Calculated properties

* NaMg2AlSe4 in I-42m, tetragonal: PET-MAD-S 1.6 (machine-learned potential) lowest zone-center optical phonon frequency (negative if imaginary) 70.81 cm^-1, κl,avg (300 K) 5.305 W/(m K), phonon thermal conductivity perpendicular to the c-axis at 300 K 5.330 W/(m K), phonon thermal conductivity along the c-axis at 300 K 5.256 W/(m K), mean κ_lat of the monoisotopic crystal at T = 300 K 5.453 W/(m K)
* SnSi5C6 in C222: GFN1-xTB (tight binding) lowest zone-center optical phonon frequency (negative if imaginary) 165.1 cm^-1
* Rb2I2BrCl in Cm, monoclinic: PBEsol lowest zone-center optical phonon frequency (negative if imaginary) 22.34 cm^-1, mean electronic dielectric constant ε∞ 3.445, orientationally averaged refractive index in the long-wavelength limit 1.856
* CaCdGe in P4/nmm, tetragonal: HSE06 lowest zone-center optical phonon frequency (negative if imaginary) 80.32 cm^-1
* CsTlO2 in R-3m, rhombohedral, ε_biax = -1.5% in the (0001) plane: r2SCAN lowest zone-center optical phonon frequency (negative if imaginary) 52.16 cm^-1, mean electronic dielectric constant ε∞ 5.025, orientationally averaged refractive index in the long-wavelength limit 2.242
* Zr5Sn in Cmmm: HSE06 lowest zone-center optical phonon frequency (negative if imaginary) 105.7 cm^-1
* CaLaRu2Sn2 in P4mm, tetragonal, ε_biax = +4.5% in the (001) plane: HSE06 lowest zone-center optical phonon frequency (negative if imaginary) 72.70 cm^-1
* SrMgSbH in P3m1, trigonal: PBEsol lowest zone-center optical phonon frequency (negative if imaginary) 89.53 cm^-1, mean electronic dielectric constant ε∞ 9.551, orientationally averaged refractive index in the long-wavelength limit 3.091, birefringence n∥ − n⊥ relative to the optic axis -0.149